Computed values

Task: estimate the r2SCAN result for MoNbAs3 (C2/m, #12) (-1.6% biaxial strain in the (100) plane).
Answer: volume 18.0 Å³/atom